DFT results

We ran MACE-MPA-0+D3(BJ) (machine-learned potential) on ordered HgAl0.5In1.5Te4 (space group C2) and found that its G_H is 14.05 GPa, its Young's modulus (Voigt–Reuss–Hill average) is 36.62 GPa, its maximum zone-centre vibrational frequency of the computational cell is 298.4 cm^-1 and its alloy formation enthalpy from the I-4 parent compounds HgAl2Te4 and HgIn2Te4 is 1.829 meV per atom. We ran DFT (PBE) on a Nb dopant on a Mo site (Nb_Mo) in Na2MoO4 (space group I41/amd) (1/4 substitution) and found that its net spin magnetisation per cell is 0.999 μ_B and its maximum local spin moment is 0.179 μ_B. When In2AlP2Sb(010) (space group Imm2) (film thickness 8.5 Å) is calculated with DFT (PBEsol), the surface energy σ is 0.65 J/m². When an ultrathin sheet of HfSn3S6Se2 is calculated with WC (remark: doubtful: it includes the strain energy of another functional's geometry), the formation enthalpy is -0.64 eV atom⁻¹. We ran DFT (PBE) on orthorhombic PtSi(010) (film thickness 7.2 Å) and found that its DOS near E_F (about ±0.2 eV) is 0.361 states/eV per atom. When ScBSe3 (space group I-4m2) (under -1.5% of biaxial strain in the (001) plane (on the ordered crystal's own axes)) is calculated with DFT (LDA), the DOS near E_F (about ±0.4 eV) is 0.243 states/eV per atom. When Ba2CaNBi (space group P4/mmm) is calculated with PET-OMAD-S (machine-learned potential), the θ_D from the mean sound velocity is 238.7 K. We ran r2SCAN+rVV10 on an ultrathin sheet of WSSe (space group R3m) (3 layers thick) (remark: doubtful) and found that its ionisation energy is 4.01 eV. When a neutral Co-on-Si antisite defect (Co_Si) (10-fold site) in CoAgSi4 (space group R-3m) (24 atoms per supercell, pure elements as reference) is calculated with DFT (PBEsol), the E_form is -0.15 eV. When KAgAlF5 (space group Pmmm) is calculated with DFT (PBEsol), the static dielectric constant is 9.0. We ran DFT (PBEsol) on YAl2 (space group Fd-3m) (remark: doubtful) and found that its DOS near E_F (about ±0.4 eV) is 0.505 states/eV per atom. When a neutral missing Cu atom (v_Cu) in YCu (space group Pm-3m) (32-atom simulation cell) is calculated with DFT (r2SCAN), the DOS near E_F (about ±0.4 eV) is 0.659 states/eV per atom. When Mo6PtAl (space group Pm-3) is calculated with DFT (PBEsol), the DOS near E_F (about ±0.4 eV) is 0.651 states/eV per atom. We ran DFT (PBEsol) on LiAuSn2(10-10) (space group P-3m1) (film thickness 3.8 Å) and found that its mean distance to the closest neighbouring atom is 2.657 Å, its slab thickness between the outermost nuclei is 1.572 Å and its minimum distance between any two atoms is 2.655 Å. When SbSn2 (space group P2) is calculated with DFT (r2SCAN), the DOS near E_F (about ±0.4 eV) is 0.444 states/eV per atom. We ran MACE-MPA-0 (machine-learned potential) on Ga3Sc2AlPN5 (space group P3) and found that its transverse sound velocity v_t of the polycrystalline aggregate is 3.342 km s⁻¹ and its θ_D from the mean sound velocity is 465.8 K. When Cl substituting for Te (next to 6 Ge) in ScGe2SbTe5 (space group P3m1) (5% Cl) is calculated with rev-vdW-DF2 (remark: doubtful: the moment doesn't fit the electron count, so bands are partly filled on this k-mesh), the net spin magnetisation per cell is 0.547 μ_B and the maximum local spin moment is 0.025 μ_B. When In8Ga4PNSb10 (space group P3m1) is calculated with DFT (r2SCAN) (remark: doubtful: the cell and its end members may not have kept one structure), the alloy formation enthalpy from the P3m1 parent compounds In4Ga2PSb5 and In4Ga2NSb5 is 1.691 meV per atom. When VS2 (space group P-3m1) is calculated with rSCAN, the DOS near E_F (about ±0.2 eV) is 0.681 states/eV per atom and the mean magnitude of the group velocity on the Fermi surface is 3.402 10⁵ m/s. We ran r2SCAN+D3(BJ) on HfTaTe4 (space group P2/m) and found that its a-axis length is 6.616 Å, its unit-cell parameter b is 3.813 Å, its c is 6.782 Å, its crystallographic density D_x is 8.441 g/cm³, its mean distance to the closest neighbouring atom is 2.817 Å and its average distance d_avg from Ta to the 6 nearest atoms is 2.810 Å. We ran DFT (r2SCAN) on the (010) surface of HfNbN2 (space group C2/m) (6.1 Å film) and found that its workfunction is 3.98 eV. We ran PBE+D3(BJ) on LaCuOS (space group P4/nmm) (remark: doubtful: it includes the strain energy of another functional's geometry) and found that its formation enthalpy is -2.11 eV atom⁻¹. When face-centered tetragonal In(001) (film thickness 9.1 Å) is calculated with DFT (PBE), the mean distance to the closest neighbouring atom is 3.375 Å and the slab thickness between the outermost nuclei is 6.989 Å. When an As dopant on a S site (As_S) (site 3 of 3) in TaMoS3Se (space group P3m1) (1/12 substitution) is calculated with PBE+D3(BJ), the DOS near E_F (about ±0.4 eV) is 0.379 states/eV per atom.